Compound & Symmetry & Theory & Result \\
\hline
monoclinic LiPbAcS3 & P21/m & r²SCAN+rVV10 & electron mass (along b) 0.49 m_e; electron mass (at 18° from a) 0.97 m_e; electron mass (at 18° from the normal to the ab plane) 3.8 m_e \\
orthorhombic Zr2V3Co & Amm2 & DFT-r2SCAN & mean Bader charge (Zr) 1.11 e; mean Bader charge (V) -0.27 e; mean Bader charge (Co) -1.42 e \\
orthorhombic ThCoC2 & Amm2 & DFT-r2SCAN & mean Bader charge (Th) 2.02 e; mean Bader charge (Co) 0.09 e; mean Bader charge (C) -1.05 e \\
LiMgPdSn-type VFeCoAl & - & DFT-r2SCAN & states at the Fermi level 0.35 per eV per atom \\
tetragonal Hf4MnZn3 & P4/mmm & DFT-r2SCAN & shear modulus 66.0 GPa; Young's modulus 170 GPa; Poisson ratio 0.29; density 11.7 g/cm³; hydrostatic bulk modulus 135 GPa; universal anisotropy index 0.58 \\
Ca4Mg3H14 & P-62m & r²SCAN shifted to the HSE06 gap & refractive index at 589 nm (across c) 2.03; refractive index at 589 nm (along c) 1.97 \\
monoclinic Sr2Ti4O9F2 & C2/m & DFT-r2SCAN & bulk over shear modulus 2.15; longitudinal sound speed 7.00 km/s; transverse sound speed 3.75 km/s; mean sound speed 4.18 km/s; Debye temperature 540 K; minimum lattice thermal conductivity 1.5 W/(m K) \\
orthorhombic Sc3Ni3In & Cmcm & DFT-r2SCAN & formation energy -0.45 eV per atom \\
trigonal KBaMoF6 & P-31c & r²SCAN+U shifted to the HSE06 gap & refractive index at long wavelengths 1.53; electronic permittivity 2.36; refractive index at 589 nm 1.55; birefringence at long wavelengths 0.028; birefringence at 589 nm 0.029; Abbe number 63 \\
tetragonal Sr2Ca2Sb2S & I4/mmm & r²SCAN+rVV10 & bulk modulus 42 GPa \\
Pd2RhO6 & P42/mnm & DFT-r2SCAN & formation energy -0.59 eV per atom \\
orthorhombic CaMo2O4 & Pnma & r²SCAN+U shifted to the HSE06 gap & onset of direct absorption at 1 per μm 3.00 eV; computed onset above band gap 0.17 eV; onset of direct absorption at 10 per μm 3.46 eV; direct absorption at 589 nm 0.00 per μm; efficiency of an ideal solar cell 0.5 μm thick by direct absorption 4.5 % \\
CaSn3S4 & Cmmm & DFT-r2SCAN & mean Bader charge (Ca) 1.52 e; mean Bader charge (Sn) 1.06 e; mean Bader charge (S) -1.18 e \\
rhombohedral Mn2InCr3Se8 & R-3m & DFT-r2SCAN & nearest neighbours (Mn–Se) 2.51 Å; nearest neighbours (Cr–Se) 2.56 Å; nearest neighbours (In–Se) 2.71 Å \\
orthorhombic Sr2Pt2Cd & Immm & DFT-r2SCAN & resistivity times mean free path along worst axis 24.5 ×10⁻¹⁶ Ω m² \\
monoclinic FeRh2Pt8 & C2/m & r²SCAN+SOC & magnetic anisotropy constant 1.56 MJ/m³; magnetic anisotropy energy 1.6 meV per magnetic atom; magnetic anisotropy field 7.4 T; magnetic hardness parameter 2.65; bound on the energy product 56 kJ/m³; spin magnetisation 0.53 T \\